At the rVV10 level, HfZrTaS6 (P312, trigonal) shows a bulk modulus of 43 GPa.
According to PET-OMat-S (machine-learned potential), Ba4SnSi3Ge4 (P1, triclinic) has a bulk modulus of 41 GPa.
At the SevenNet-0 (machine-learned potential) level, Hf6ZrTiN2 (Fm-3m, cubic) shows a bulk modulus of 185 GPa.
At the PBEsol level, barium polonide (BaPo) (Fm-3m, cubic) shows a bulk modulus of 29 GPa.
At the r2SCAN level, Nb10CuRh (C2/m, monoclinic) shows a bulk modulus of 184 GPa.
According to PET-MAD-S 1.6 (machine-learned potential), Ti3N (R-3c, rhombohedral) has a bulk modulus of 167 GPa.
At the r2SCAN level, Mn6Rh5Pd (Cmmm, orthorhombic) shows a bulk modulus of 168 GPa.
According to PBEsol, Sc3RhAl3Si2 (P-62m, hexagonal) has a bulk modulus of 118 GPa.
At the rigid-ion Morse (force field) level, Ba2SrZn3O6 (C2, monoclinic) shows a bulk modulus of 77 GPa.
According to PET-OMAD-S (machine-learned potential), Ti4Ru5Si (P4/mmm, tetragonal) has a bulk modulus of 220 GPa.
According to PBEsol, InGaAlAs3 (P3m1, trigonal) has a bulk modulus of 66 GPa.
At the PBEsol level, Fe5Pd7 (C2/m, monoclinic) shows a bulk modulus of 194 GPa.
According to MACE-MPA-0 (machine-learned potential), BaSnBi2 (Cmcm, orthorhombic) has a bulk modulus of 32 GPa.
According to PBEsol+D3, H3SeBr (R3m, rhombohedral) (remark: doubtful: it relaxed to a cell whose proportions differ from the given one's by over 8%) has a bulk modulus of 24 GPa.
According to PET-OMat-S (machine-learned potential), PbSn2SSe2 (I4/mmm, tetragonal) has a bulk modulus of 47 GPa.
At the PET-OMat-S (machine-learned potential) level, La2Zr2BiSb (Fmm2, orthorhombic) shows a bulk modulus of 66 GPa.